First-principles data

Task: estimate the one-shot HSE06 on r2SCAN+rVV10 orbitals and geometries result for an m-ZrO<sub>2</sub> (001) slab in vacuum (P21/c, 8 cation layers) (unpassivated) (remark: not checked against measurements; the k-mesh can miss a band edge).
Answer: ionisation energy (mean of both faces) 8.08 eV, electron affinity (mean of both faces) 2.93 eV and calculated band gap (counting any surface states) 5.15 eV